Computed values

According to hybrid DFT (HSE06), HfPdCuIn (F4̄3m) has a DOS near EF (about ±0.2 eV) of 0.279 states/eV per atom and a Fermi velocity averaged over the Fermi surface of 6.238 10⁵ m/s.

At the r²SCAN+D3(BJ) level, SrBiAsO₆ (P312) (remark: without LO-TO splitting) shows a maximum zone-center phonon frequency (no LO-TO splitting) of 668 cm^-1.